TlLu₂F₇ (space group Cmmm) by DFT-PBEsol -> shear modulus (VRH average) 26.15 GPa, VRH Young's modulus 69.62 GPa, Poisson's ratio from the Hill-averaged bulk and shear moduli 0.331, polycrystalline longitudinal sound velocity 3.841 km s⁻¹, v_t (polycrystal) 1.929 km s⁻¹
MgGa2SnO6 (space group P-3m1), neutral Sn vacancy, 40-atom cell, from the pure elements by PET-OMat-S (machine-learned potential) (remark: doubtful: it relaxed to a cell whose proportions differ from the given one's by over 8%) -> defect formation energy 9.72 eV
Al₂Ga₃As₂Sb₃ (space group I4̄m2) by DFT-PBEsol -> computed energy of the lowest unoccupied state relative to the highest occupied state 0.170 eV
RhSr₂ (space group Fm3̄m) by HISS -> N(E) within ~0.2 eV of E_F 0.797 states/eV per atom, avg. Fermi velocity v_F 4.119 10⁵ m/s
CdMgTe₂ (space group I4̄2d) by DFT-PBEsol -> atomic volume 33.7 Å3/atom
nickel aluminate (NiAl₂O₄) (space group I4₁/amd), chromium on the aluminum site, on 1 of 8 sublattice sites by DFT-PBEsol -> unit-cell edge length a 5.723 Å, length of lattice vector c 8.089 Å, avg. dopant–NN distance (6 neighbors) 1.982 Å, atomic volume change ΔΩ/Ω_0 0.845 %
In2Ga2B4AsP7 (space group P1) by DFT-PBEsol -> computed bandgap energy 0.28 eV
AuPt₃Sr₂Si₄ (space group P4̄m2), lithium on the gold site, on 1 of 4 sublattice sites by DFT-HSE06 -> N(E) within ~0.4 eV of E_F 0.345 states/eV per atom
Al₆TaTi₅ (space group Cmmm), neutral titanium monovacancy (next to 8 Al, 1 Ta and 3 Ti), pure-element reservoirs, 36-atom supercell by MACE-MPA-0 (machine-learned potential) -> defect formation energy 1.99 eV
IrNaK₂H₆ (space group Fm3̄m), (110) slab, 8.5 Å thick by HISS -> conduction band minimum below the vacuum level 1.97 eV
BiF2Cl (space group Cmcm), (001) surface, 7.2 Å film by HSEsol -> computed bandgap energy 4.48 eV
Y₂La₂O (space group P4/mmm), neutral yttrium-on-lanthanum antisite, pure-element reservoirs, 30-atom supercell by r2SCAN+rVV10 -> defect formation energy 0.25 eV
MoK₃O₃F₃ (space group R3), chlorine on the oxygen site, on 1 of 12 sublattice sites by DD-RSH-CAM (remark: doubtful) -> computed widest band gap in the vicinity of the Fermi level 6.178 eV
magnesium tin nitride (MgSnN₂), thin (100)-oriented layer, t_film ≈ 9 Å, surface ∥ parent {10-10}_hex, Pb replacing the outermost Sn by MGGAC -> E_vac − E_VBM 4.92 eV
HgCd₇S₇Se (space group Cm), neutral native cadmium interstitial, simulation box of 32 atoms by r2SCAN+D3(BJ)-ATM -> computed widest band gap in the vicinity of the Fermi level 0.509 eV, computed energy of the lowest unoccupied state relative to the highest occupied state 0.509 eV
NiPd₂Pt₂Co₃ (space group P4̄m2), indium on the palladium site, on 1 of 8 sublattice sites by PET-OMat-S (machine-learned potential) -> substitution energy E_sub -0.03 eV
SnTi₂ (space group P6₃/mmc), (101̄0) slab, 4.1 Å thick by PET-OMAD-S (machine-learned potential) -> surface energy 1.72 J/m^2
michenerite (BiPdTe), (001) slab, 10.0 Å thick by optB88-vdW -> electron work function 4.53 eV
Hf₅CN₄ (space group I4/mmm), (001) slab, 11.3 Å thick by DFT-r2SCAN -> electron work function 1.92 eV
AlIn₂N₃ (space group I4̄m2), (100) slab, 10.1 Å thick by HSE12 -> computed minimum direct band gap 1.969 eV
Pt₂I₃Br₂Cl (space group P1) by DFT-PBEsol -> enthalpy of mixing ΔH_mix from the C2/c end members PtI₂Br and PtBrCl₂ 2.118 meV atom⁻¹
Sc4Zr (space group I4/m), (110) surface, 5.1 Å film by DFT-r2SCAN -> mean nearest-neighbour (NN) spacing 3.066 Å, height difference between the highest and lowest nuclei in the film 3.842 Å, minimum distance between any two atoms 3.045 Å
Cd₃O₂Cl₂ (space group P2₁/c), (001) slab, 14.9 Å thick by DFT-HSE06 -> E_vac − E_VBM 6.99 eV
GaZn₅Mn₂ (space group Pbam), mercury on the gallium site, on 1 of 4 sublattice sites by DFT-r2SCAN (remark: doubtful) -> substitution energy E_sub 0.89 eV